the reactant complex (RC) for the ligand-exchange reaction In(C$_{2}$H$_{5}$)(CH$_{3}$)$_{2}$ + Zn(C$_{2}$H$_{5}$)$_{2}$ → In(C$_{2}$H$_{5}$)$_{2}$(CH$_{3}$) + Zn(C$_{2}$H$_{5}$)(CH$_{3}$) in the gas phase (singlet) was studied in ωB97X-D3(BJ), where its In-C distance (bond that the reaction breaks) equals 2.17 Å, its In-C Mayer bond order (bond that the reaction breaks) equals 1.00, its Zn-C distance (bond that the reaction breaks) equals 1.99 Å, its Zn-C Mayer bond order (bond that the reaction breaks) equals 0.92, its In-C distance (bond that the reaction forms) equals 2.80 Å and its In-C Mayer bond order (bond that the reaction forms) equals 0.08.